First-principles data

Q: What does GGA-PBEsol give for Al5GaV6 (C2/m)?
A: The mean distance from the V site to its 12 nearest neighbours is 2.698 Å.